| Formula | Symmetry | Functional | net spin moment [Bohr magnetons per atom] |
|---|---|---|---|
| IrS3Sc | R-3 | r2SCAN meta-GGA | 0.00 |
| Ge3Se2S | P3m1 | r2SCAN+rVV10 | 0.00 |